Simulation summary

r2SCAN+U predicts that Tl2NiCrCl6 (#123) has a formation energy of -1.16 eV/atom.